Calculated properties

- hydrogen interstitial near the heterointerface of an amorphous Hf0.5Zr0.5O2 film on amorphous SiO2, 1.3 Å inside a-SiO2 from interface 1, coordinated by 1 O (q = +1) or 1 Si (q = -1): TASK (remark: one site in one model; a metastable level in HSE06; the H stays a proton, with its electrons on the stack's own atoms; the same calculation in HSE06 missed its lab check) transition level above valence band of amorphous Hf0.5Zr0.5O2 (+1/0) 4.98 eV